{"compound": "Al2AsSb", "space_group": "Cm", "system": "Te(Sb) (site 2 of 3), 1 out of 8", "method": "PBEsol+D3(BJ)", "remark": "doubtful", "density of states within about 0.4 eV of the Fermi level [states/eV per atom]": 0.301}
{"compound": "NbMo15", "space_group": "Pm-3m", "system": "B(i)^{×}, supercell of 32 atoms", "method": "BEEF-vdW", "density of states within about 0.4 eV of the Fermi level [states/eV per atom]": 0.658}
{"compound": "V3Mo4", "space_group": "R-3", "system": "Fe(Mo) (next to 2 Mo and 6 V), 1 out of 16", "method": "MS1", "density of states within about 0.4 eV of the Fermi level [states/eV per atom]": 0.649}
{"compound": "Mn5Al8", "space_group": "R3m", "method": "LDA", "density of states within about 0.4 eV of the Fermi level [states/eV per atom]": 0.733, "largest spin moment on one atom [μB]": 0.000}
{"compound": "Ti6Ir7Al16", "space_group": "Fm-3m", "system": "Ta(Ti), 1 out of 6", "method": "r2SCAN", "density of states within about 0.4 eV of the Fermi level [states/eV per atom]": 0.421}
{"compound": "Sc10Ge3As3", "space_group": "P-62m", "method": "PBEsol", "density of states within about 0.4 eV of the Fermi level [states/eV per atom]": 0.744}
{"compound": "rhombohedral BaBiO3", "system": "Li(Bi) (site 1 of 2), 1 out of 6", "method": "PBEsol", "density of states within about 0.4 eV of the Fermi level [states/eV per atom]": 0.075}
{"compound": "ScRh2PtB", "space_group": "P4/mmm", "system": "Pt(Rh)^{×}, supercell of 30 atoms", "method": "PBEsol", "density of states within about 0.4 eV of the Fermi level [states/eV per atom]": 0.361}
{"compound": "HfZrTi2Si8", "space_group": "Pm", "system": "Ag(Ti) (site 1 of 2), 1 out of 4", "method": "PBEsol", "density of states within about 0.4 eV of the Fermi level [states/eV per atom]": 0.274}
{"compound": "La2YNi2B2N3", "space_group": "I4/mmm", "system": "S(N) (next to 1 B), 1 out of 15", "method": "HSE06", "density of states within about 0.4 eV of the Fermi level [states/eV per atom]": 0.258}
{"compound": "TaW3S2Se6", "space_group": "P-6m2", "system": "S(i)^{×}, supercell of 48 atoms", "method": "HSE06+D3(BJ)", "density of states within about 0.4 eV of the Fermi level [states/eV per atom]": 0.146}
{"compound": "FePt", "space_group": "Pmma", "method": "TASK", "density of states within about 0.4 eV of the Fermi level [states/eV per atom]": 0.698, "largest spin moment on one atom [μB]": 3.365, "measured": "FePt (chemically ordered): ordered moment 2.8 μB (for Fe, neutron diffraction)"}
{"compound": "Ca9Ag18Cd2Ga16", "space_group": "I4mm", "system": "near pair", "method": "WC", "density of states within about 0.4 eV of the Fermi level [states/eV per atom]": 0.485}
{"compound": "La3Sc3As2S", "space_group": "Cm", "method": "r2SCAN", "density of states within about 0.4 eV of the Fermi level [states/eV per atom]": 1.001, "Poisson's ratio (Hill average)": 0.256, "longitudinal speed of sound in a polycrystal [km/s]": 4.516, "transverse speed of sound in a polycrystal [km/s]": 2.587, "elastic Debye temperature [K]": 289.4}
{"compound": "Cu2ZnO4", "space_group": "R3m", "system": "Vac(Cu)^{×} (6-fold site), supercell of 28 atoms", "method": "GAM", "density of states within about 0.4 eV of the Fermi level [states/eV per atom]": 0.837}
{"compound": "BaNbP2O8", "space_group": "C2/m", "system": "O(i)^{×}, supercell of 36 atoms", "method": "PBEsol", "density of states within about 0.4 eV of the Fermi level [states/eV per atom]": 0.209}
{"compound": "NbNi5", "space_group": "F-43m", "system": "W(Nb), 1 out of 4", "method": "PBEsol", "density of states within about 0.4 eV of the Fermi level [states/eV per atom]": 0.889}
{"compound": "Ti5Au2Al", "space_group": "I4/mmm", "system": "Vac(Au)^{×}, supercell of 32 atoms", "method": "MGGAC", "density of states within about 0.4 eV of the Fermi level [states/eV per atom]": 1.027}
{"compound": "TiNiP", "space_group": "Pnma", "system": "Al(Ni), 1 out of 8", "method": "r2SCAN", "density of states within about 0.4 eV of the Fermi level [states/eV per atom]": 0.574}
{"compound": "Ga3AlN2As2", "space_group": "P3m1", "method": "PBEsol", "density of states within about 0.4 eV of the Fermi level [states/eV per atom]": 0.131}
{"compound": "ZrMoCN", "space_group": "P3", "method": "PBEsol", "density of states within about 0.4 eV of the Fermi level [states/eV per atom]": 0.471}
{"compound": "TaRuSi", "space_group": "Pnma", "system": "Vac(Si)^{×}, supercell of 24 atoms", "method": "optPBE-vdW", "density of states within about 0.4 eV of the Fermi level [states/eV per atom]": 0.661}
{"compound": "Hf6O", "space_group": "C2/m", "method": "r2SCAN", "density of states within about 0.4 eV of the Fermi level [states/eV per atom]": 0.568}
{"compound": "Y3IrRhPtZn3", "space_group": "P3", "method": "optB88-vdW", "density of states within about 0.4 eV of the Fermi level [states/eV per atom]": 0.555}